Simulation summary

Task: estimate the r2SCAN meta-GGA result for an Al-for-Ge substitution in Mn₂CoGe (space group F4̄3m) (1-in-8 replacement) (remark: doubtful: a reported test of magnetic order or of stability may not show what is said of it).
Answer: net spin moment of the cell 70.9 μB and largest spin moment on one atom 3.786 μB

Q: What does HSE06 hybrid DFT give for RuRh2Pd (space group P4/mmm)?
A: The density of states within about 0.2 eV of the Fermi level is 0.830 states/eV per atom and the mean Fermi velocity is 5.941 10⁵ m/s.